Cd3NpO6 (space group #148) by r2SCAN+U -> formation energy -1.98 eV per atom
C2Li2O4 (space group #14) by HSE -> theoretical least direct gap 5.34 eV, theoretical band gap with spin-orbit coupling 5.33 eV